Simulation summary

r2SCAN ΔSCF gives C on S's site next to C on S's site in 2H-MoS2 (space group P63/mmc) (2H polytype, at the measured lattice, charge 0, atom: S with 3 Mo at 2.40 to 2.41 Å, 3.2 Å from the defect) (remark: such values missed their lab check, which had only other elements) a ΔE_B(S 2p) relative to the perfect crystal of -0.22 eV, an initial-state contribution to the S 2p core-level shift relative to the perfect crystal of -0.17 eV and a core-hole screening component of the sulfur 2p XPS chemical shift vs. the defect-free crystal of -0.05 eV.